We ran DD-r2SCAN on a complex of silicon-site arsenic and silicon-site aluminum in 4H-SiC (P6₃mc) (energetically preferred configuration in each charge state) (remark: not checked against measurements) and found that its algebraically smallest eigenvalue of Pij, the elastic dipole tensor, in the 0 charge state (positive if the crystal expands) is 7.7 eV, its P2 (q = 0), elastic dipole tensor eigenvalue with P1 ≤ P2 ≤ P3 (positive for expansion) is 7.9 eV and its largest principal value of the elastic dipole tensor in charge state 0 (positive for lattice expansion) is 8.0 eV. When nitrogen-site cadmium in tetragonal Nb₄N₃ (I4/mmm) (lowest of the nonequivalent sites, elemental-reference or zero-vacancy-energy bounds for the rich limits, equilibrium with other compounds disregarded) is calculated with PBEsol on r2SCAN geometries (remark: not checked against measurements), the solution energy of Cd under Nb-rich conditions, relative to bulk Cd is 6.98 eV and the solution energy of Cd under N-rich conditions, relative to bulk Cd is 9.69 eV. When the reaction AlCpI2* → AlCpI* + I* on Al-terminated Ni2Al3(10-11) is calculated with optB88-vdW//rev-vdW-DF2 (remark: this method puts whole depositions too far uphill; an adsorbate's ring lies on the surface, and has nearly left its metal), the ΔE of reaction with adsorbates at infinite separation is -0.26 eV. We ran r2SCAN on InAlP2 (P-4m2) with Si on 1.56% of the P sites (3.4×10²⁰ cm⁻³) (ordered alloy, periodic array of neutral dopants, at the undoped r2SCAN lattice, no spin-orbit coupling) (remark: not checked against measurements) and found that its CBM weight on Si is 0.3 % and its CBM exchange splitting ΔEex (minority − majority) is 0.006 eV. When a Zn atom (bonded to 3 O; to 4 O without the defect; 2.71 Å from the defect) at an O vacancy holding one H (charge +1; as H on metal; the missing O was bonded to 4 Zn; nearest metals Zn at 1.8 Å, Zn at 2.1 Å, Zn at 2.7 Å, Zn at 2.8 Å and Ga at 3.5 Å) in amorphous 1:3:6 indium-gallium-zinc oxide is calculated with r2SCAN (remark: such values missed their lab check; a learned potential made the glass), the ⁶⁷Zn C_Q is 50.4 MHz and the quadrupolar asymmetry parameter ηQ is 0.72. We ran r2SCAN with HSE06 band edges + a polaron self-interaction correction on Ca on Al's site in YAG (Y3Al5O12) (Ia-3d) (on the 16a site with 6 O neighbours at a mean 1.92 Å) (remark: a charge may not be stable; this method missed its lab check on levels) and found that its zero-phonon line energy E_ZPL for capture of an electron by the defect with charge 0 is 5.04 eV, its Franck-Condon shift dFC for capture of an electron by a center of charge 0 is 1.38 eV, its mean phonon energy Eph for capture of an electron by the 0 charge state is 64 meV, its lower-bound Huang-Rhys factor for capture of an electron by the defect with charge 0 is 21.6, its classical electron capture barrier ΔEb (initial charge 0) is 2.43 eV and its FWHM at room temperature of the luminescence from electron capture by a centre of charge 0 is 0.76 eV. We ran r2SCAN ΔSCF on r2SCAN+rVV10 geometries on a C atom (bonded to 3 H and C; one of 2 alike) of intact adsorbed ZnEt2 on amorphous HfO2 with 6.7 F per nm² (coverage 0.84 per nm²) (remark: its lab check passed, but had no case like this; one small patch, and a learned potential made the glass; the surface is metastable, as it has a lower form; a bond of the surface opens) and found that its binding energy Eb of the carbon 1s level with respect to the vacuum level of the surface without adsorbates (calibrated to one measured line) is 289.95 eV. We ran harmonic transition-state theory on r2SCAN+rVV10//rev-vdW-DF2 on the reaction Ir(cyclo[C(CH2CH2)CHCHCHCH])* → Ir* + cyclo[C(CH2CH2)CHCHCHCH]* on Ir(100) (remark: the same calculation in rev-vdW-DF2 missed its lab check on barriers; an adsorbate's ring lies on the surface, and has nearly left its metal; the surface itself rearranges; the barrier may be far too high, as the path may not begin at the reactant's lowest pose; only an estimate, as no saddle converged) and found that its log10 of the forward rate constant in s⁻¹ at 200 °C is 4.9, its log10 of the forward rate constant in s⁻¹ at 300 °C is 6.2 and its log10 of the forward rate constant in s⁻¹ at 400 °C is 7.1. When Al_ad on free-standing ML SnO is calculated with r2SCAN+rVV10 (remark: the same atoms are lower as another defect; such values missed their lab check), the transition level ε(+2/+1) measured from the VBM is -0.36 eV, the transition level ε(+2/+1) measured down from the CBM is 3.78 eV, the Fermi-level position of the +2/+1 charge-state transition, with the vacuum level as zero is -6.22 eV, the transition level ε(+1/0) measured from the VBM is 0.92 eV, the transition level ε(+1/0) measured down from the CBM is 2.49 eV and the Fermi-level position of the +1/0 charge-state transition, with the vacuum level as zero is -4.93 eV. We ran optB88-vdW on rev-vdW-DF2 geometries on an ordered monolayer of the carboxylic acid C12H24O3 (R-COOH → RCOO* + H*, R = 11-hydroxyundecyl, H* on a surface anion) on unfunctionalized AlN(101̄0) (Γ = 3.24 molecules nm⁻², 1/cell) (remark: not checked against measurements) and found that its energy of reaction per attached molecule starting from the unfunctionalised substrate and the gas (negative if downhill) is -5.94 eV. We ran ωB97M-V//r2SCAN+rVV10 on the reaction Ga(C2H5)2* + F* + Zn(C2H5)2(g) → Ga(C2H5)3* + ZnF(C2H5)(g) at a top Ga atom (originally bonded to 5 F) on GaF₃ in amorphous form (in-plane supercell area: 1.39 nm2) (remark: not checked against measurements; a state may be metastable; one site of one small amorphous model) and found that its reaction energy of the ligand uptake step is 0.47 eV. When titanium-site iridium in rutile TiO₂ (charge +2, spin 3/2, about D2h symmetry, nucleus: Ti with 6 O at 1.86 to 2.06 Å, 3.06 Å from the atom with the most spin, mean of 2 alike) is calculated with HSE06 (remark: hardly checked against measurements for such a metal), the ⁴⁷Ti isotropic hyperfine coupling constant is -3.58 MHz and the axial component of the ⁴⁷Ti hyperfine tensor, (A∥ − a_iso)/2 is -0.66 MHz. When an excess Mo atom in non-crystalline La₂Si₂O₇ (total charge +2, EF halfway between the band edges, sample mean over cells with the metal at each cell's lowest-energy site) is calculated with r2SCAN (remark: not checked against measurements; a learned potential made the glass), the solution energy relative to bulk Mo is 1.52 eV and the solution energy relative to an isolated Mo atom is -4.10 eV. When the Ti(CH₃)Cl* → Ti(CH₃)* + Cl* step on Al-terminated Al₃Ti(110) at an Al(CH₃) precoverage of 5.7 nm⁻² (periodic surface cell of 1.4 square nanometres) is calculated with RPBE//rev-vdW-DF2 (remark: this method puts whole depositions too far uphill; an adsorbed state may be short-lived; the layer has a lower arrangement that the search missed; the search may have missed a lower arrangement of the layer), the ΔE of reaction with adsorbates at infinite separation is 0.21 eV. We ran rev-vdW-DF2 on CH₂C(O)CHC(CH)O/Rh(100) and found that its minimum bond length from adsorbed-species carbon to surface rhodium is 2.01 angstrom, its minimum bond length from adsorbed-species oxygen to surface rhodium is 2.08 angstrom, its longest carbon-carbon bond length in the adsorbate is 1.49 angstrom and its longest C-O bond length in the adsorbate is 1.34 angstrom. We ran binary-encounter-Bethe (BEB) theory on G0W0 levels//ωB97X-D3(BJ) on gaseous SiF2(OSiH3) (name: difluoro(siloxo)silicon) (remark: not checked against measurements) and found that its total EI cross section (10 eV) is 0.00557 Å², its total EI cross section (12 eV) is 0.134 Å², its total EI cross section (15 eV) is 0.718 Å², its total EI cross section (20 eV) is 2.58 Å², its total EI cross section (30 eV) is 5.90 Å² and its total EI cross section (50 eV) is 8.92 Å². We ran HSE06 on Ga on Si's site next to interstitial Cr in diamond cubic Si (Fd-3m) (charge +1, spin 2, about Cs symmetry, nucleus: Cr with 1 Ga at 2.46 Å and 9 Si at 2.52 to 2.82 Å, part of the defect and with the most spin) (remark: transition-metal guests' couplings missed their lab check; the orbital term is left out, and may be large) and found that its isotropic ⁵³Cr hyperfine coupling constant is 17.7 MHz and its b(⁵³Cr) (hyperfine convention A∥ = a_iso + 2b) is -3.17 MHz. When one impact of a neutral 25 eV Ar atom on SiO₂(101) (α-cristobalite) with a surface F density of 4.9 nm⁻² (incident along the surface normal, aim point 0.1 Å from the topmost Si, trajectory 0.72 Å from F (1.3 Å above the top) and 0.10 Å from Si (0.1 Å below the top), T = 0 K, at peak force on the projectile) is calculated with r2SCAN (remark: not checked against measurements; one trajectory, not a mean), the potential energy V (zero for the slab at rest with the projectile far away) is 7.91 eV. We ran r2SCAN on a complex of hafnium-site gallium and oxygen-site carbon in ZrHfO₄ (Pc) (ferroelectric orthorhombic phase with alternating (001) planes of Hf and Zr, q = +1, at the O site neighboring 2 Hf at 2.12–2.24 Å and 2 Zr at 2.15–2.26 Å) and found that its Bader charge of one O atom 3.0 Å from the defect center is -1.31 e, its Bader charge of one Hf atom 3.1 Å from the defect center is 2.63 e, its Bader charge of one Zr atom 3.2 Å from the defect center is 2.66 e, its q_Bader(O) averaged over 2 atoms 3.3 Å from the defect center is -1.35 e, its Bader charge of one O atom 3.4 Å from the defect center is -1.35 e and its Bader charge of one Zr atom 3.5 Å from the defect center is 2.67 e. We ran LAK on r2SCAN geometries on an In atom (bonded to 6 O; 3.83 Å from the defect) at an O vacancy (charge 0; the missing O was bonded to 2 In and 1 Zn; nearest metals In at 1.8 Å, Zn at 2.0 Å, In at 2.1 Å, In at 3.5 Å and Ga at 3.5 Å) in amorphous 4:2:3 indium-gallium-zinc oxide (remark: such values missed their lab check, which had only other elements; a learned potential made the glass; the sign means little, as η is near 1) and found that its quadrupole coupling constant C_Q of ¹¹⁵In is -79 MHz. We ran rev-vdW-DF2//r2SCAN+rVV10 on the reaction AsH3(g) + Cl* → AsH2* + HCl(g) (exchange with a surface group; the molecule's H atom bonds to the surface group's Cl atom, and the rest of the molecule stays on the surface) at a surface In atom on otherwise clean InP(110) (a neighbouring P bears H, 1.47 nm² cell) (remark: not checked against measurements) and found that its adsorption energy before reaction, E(adsorbed) − E(separated) is -0.71 eV, its overall reaction energy, from separated reactants to separated products is 0.70 eV, its reaction energy ΔE, separated reactants → adsorbed products (before desorption) is 0.36 eV and its product desorption energy is 0.34 eV. When the reaction AlH(acac)* → AlH* + acac* on Al/Cu-terminated θ-CuAl2(101) (acac: acetylacetonate) is calculated with optB88-vdW//rev-vdW-DF2 (remark: the same calculation in rev-vdW-DF2 missed its lab check), the intrinsic activation energy of the surface step, from the adsorbed reactant is 1.39 eV. We ran r2SCAN+rVV10 on ZB BeO containing 4.17% magnesium (cation basis) (fully relaxed, single Be₄₆Mg₂O₄₈ SQS) and found that its effective CN of Be is 4.0, its mean bond length at Be sites is 1.647 angstrom, its effective CN of Mg is 4.0, its mean bond length at Mg sites is 1.865 angstrom, its effective CN of O is 3.9 and its mean bond length at O sites is 1.650 angstrom. We ran rev-vdW-DF2 on chlorine transfer to the surface (WO₂Cl₂* → WO₂Cl* + Cl*) on tetragonal WSi₂(112) with Si termination and an initial Cl adatom density of 8.0 nm⁻² (periodic surface cell of 1.24 square nanometres) (remark: this method missed its lab check on clean surfaces' barriers; the surface itself rearranges; the layer rearranges into a higher form than its reference, and a lower one may exist; an adsorbed state may be short-lived; the layer has a lower arrangement that the search missed; the saddle has no imaginary mode on a rigid slab; may include a further rebuilding of the surface) and found that its intrinsic activation energy of the surface step, from the adsorbed reactant is 0.14 eV. When cleavage on the (311) plane of cubic Pt (Fm3̄m) (cleaved between atomic layers spaced 1.19 Å apart) is calculated with r2SCAN (remark: a lower, probably false magnetic state was set aside), the number of broken bonds per unit area is 54.4 per nm² and the longitudinal modulus along the plane normal is 333 GPa. We ran harmonic transition-state theory on RPBE//rev-vdW-DF2 on the reaction Si2H6* + F* → SiH3SiH2* + HF* on Si-terminated PtSi(011) (axes b < a < c) precovered with 5.1 F per nm² (periodic surface cell of 1.58 square nanometres) (remark: the surface itself rearranges; only an estimate, as no saddle converged) and found that its common logarithm of the rate constant of the back reaction in s⁻¹ per site, at 300 °C and unit coverages is -3.0. We ran HSE06 on an O vacancy with added 2 H near the interface of amorphous Al2O3 on amorphous SiO2 (1.7 Å into the amorphous SiO2 from interface 1) (remark: one site in one model) and found that its spin-only total magnetic moment of the supercell, charge state 0 is 0.00 μ_B. When the O interstitial near the amorphous Al₂O₃/monolayer MoS₂ interface (0.2 Å into the monolayer MoS2 from interface 1, bonded to 1 S at charge 0, bonded to 1 Al + 1 S at charge -2) is calculated with r2SCAN+rVV10 (remark: one site in one model; includes a wider rearrangement of the stack; not converged with the cell's size; the same calculation in HSE06 missed its lab check), the effective correlation energy U_eff at charge state -1 is -0.01 eV. We ran r2SCAN on aluminum-site chromium in monoclinic Al₇BN₈ (Cm) (chemically ordered alloy, 4b site, 4 N neighbors, mean bond length 1.90 Å) and found that its on-site magnetic moment of Cr in the +1 charge state, integrated over the PAW sphere is 1.80 μ_B, its on-site magnetic moment of Cr in the 0 charge state, integrated over the PAW sphere is 2.55 μ_B and its on-site magnetic moment of Cr in the -1 charge state, integrated over the PAW sphere is 2.99 μ_B. When the band of the free S-H stretch of hydrogen-bonded SH2 bonded to Zn (one mode per cell) at the reacting site before the step S-H* + HfCl4 → S-HfCl3* + HCl on mixed adlayer of H₂S, SH and H on sphalerite-structure ZnS(110), formed by adsorbing one molecule per top-layer Zn and dissociating a third of the molecules (slab model with a cell area of 1.2 nm²) is calculated with PBEsol (remark: not checked against measurements), the per-cell infrared absorption intensity for light polarized normal to the surface is 0.0 km/mol. When a complex of nitrogen on the boron site and boron-site beryllium in h-BN (P6₃/mmc) (at the experimental lattice constant, q = +1, point group Cs) is calculated with PBEsol, the shortest N–N bond length at the defect is 1.298 angstrom and the mean Be–N distance (defect Be to 2 N neighbours) is 1.525 angstrom. When the band of the twist of SiH2 bonded to two O (mixed with the bend of OH bonded to two Zn; one mode per cell) at the reacting site after the step O-H* + O-SiH3* → (O)2SiH2* + H2 (earlier: SiH3(NiPr2) binds at O-H and loses NiPr2 as HNiPr2) on amorphous InGaZnO₄ with 6.9 OH/nm² (slab model with a cell area of 1.2 nm²) is calculated with r2SCAN+rVV10 (remark: not checked against measurements; one small patch, and a learned potential made the glass; the product may have lower forms), the per-cell infrared absorption intensity for light polarized normal to the surface is 1.3 km/mol.